crystal, symmetry, method, powder d_eff [pm/V], largest nonlinear optical coefficient d with fundamental and second harmonic polarised in the same direction [pm/V], Miller's ratio [pm/V]
Ga4GeS7, Pc, DFT-r2SCAN, 4.89, 7.21, 0.055
Pb₃Zr₂TiO₉, P3m1, DFT-r2SCAN, 6.84, 11.5, 0.059
Ba₂Ca₂SbAsO, I4mm, DFT-r2SCAN, 14.1, 16.5, 0.045
cadmium germanium nitride, Pna2₁, DFT-r2SCAN, 3.21, 4.99, 0.024
Ca3Ga3TaSi2O14, P321, DFT-r2SCAN, 0.61, 0.89, 0.052
CaTi₂SnO₆, Amm2, DFT-r2SCAN, 22.6, 27.2, 0.336
CaLaAlO4, I4mm, DFT-r2SCAN, 1.57, 1.98, 0.059
NaSnP, P63mc, DFT-r2SCAN, 14.2, 29.6, 0.028
BaZnOTe, P6₃mc, DFT-r2SCAN, 4.88, 12.0, 0.046
WMo3Se2S6, P3m1, DFT-r2SCAN, 6.20, 8.96, 0.005
Ba₂SrBi₂, Cmc2₁, DFT-r2SCAN, 26.2, 44.3, 0.059
Ga₂Te₂Se, Cc, DFT-r2SCAN, 63.9, 139, 0.143
Ba₂Ge₅Si₃O₁₈, P6̄, DFT-r2SCAN, 0.15, 0.22, 0.021
Bi3AlS6, Cmc21, DFT-r2SCAN, 25.0, 33.9, 0.028
LaScGe₂O₇, C2, DFT-r2SCAN, 0.88, 1.50, 0.052
BaMo₂TeO₉, P2₁, DFT-r2SCAN, 3.28, 5.51, 0.088